DFT results

With r2SCAN ΔSCF on r2SCAN+rVV10 geometries, we obtain for a surface Ni atom (bonded to 4 Si, and to S of the adsorbate; 0.2 Å above the adsorbate-free surface's top heavy atom) beside reacted SF4 (split into F2S (on Ni) and 2 × F (on Si)) on clean NiSi(010) surface (indexed in Pnma with b as the shortest axis) (adsorbate coverage of 0.89 per nm²) (remark: its lab check passed, but had no case like this; the thin slab distorts; the surface is metastable, as it has a lower form; other products may be lower) a ΔE_B(Ni 2p3/2) relative to the substrate line of -0.19 eV, a Ni 2p3/2 initial-state shift vs. the substrate line of -0.18 eV and a core-hole screening contribution to the Ni 2p3/2 BE shift relative to the substrate signal of -0.01 eV.